Computed values

crystal; space group; system; theory; remark; enthalpy of formation [eV/atom]; expt.
Pt2SnS2Te3Se; -; two-dimensional (2D) nanosheet; LAK; -; -0.34; -
tetragonal Sn3HfO8; No. 111; -; SevenNet-0 (machine-learned potential); -; -2.04; -
AlCu; P4/mmm; -; DFT (PBEsol); -; -0.16; AlCu (C2/m): formation enthalpy = -9.8 kcal/mol (298 K)
monoclinic BiBaO3; No. 12; -; r2SCAN meta-GGA; -; -2.03; -
trigonal SnMg3Si2N6; No. 157; -; PBE+D3; -; -0.88; -
TaNbN; P3m1; -; PET-OMAD-S (machine-learned potential); -; -0.97; -
ε-CoSi; -; -; DFT (PBE); -; -0.59; formation enthalpy = -100 kJ/mol (298 K)
BiSb3Se6; Cm; sheet, 1 layer; DFT-LDA; doubtful: it includes the strain energy of another functional's geometry; -0.22; -